Compound, Space group, Case, Theory, Remark, Result
monoclinic HgCN2, P2_1/c, "+2.4% uniaxial strain along [001], other dimensions held", SG4, -, calculated electronic band gap 2.00 eV
trigonal Ga2Al2AsBi3, P3m1, -, DFT (r2SCAN), -, D_calc 6.241 g cm⁻³; mean nearest-neighbour distance 2.639 Å; lattice constant a 4.366 Å; lattice constant c 14.43 Å; average nearest-neighbor distance at the 4-coordinate Bi site 2.721 Å
InAuSb2, Pmm2, -, DFT-LDA, "doubtful: the cells may differ in a second way, such as a distortion that only some of them made, so their differences needn't come from the stated change", mean density of states in a window of roughly ±0.2 eV centred on E_F 0.411 states/eV per atom; mean Fermi speed 9.553 10⁵ m/s
tetragonal MgAg2SnSe4, I-42m, -, hybrid DFT (HSE06), -, ΔE_f -0.60 eV per atom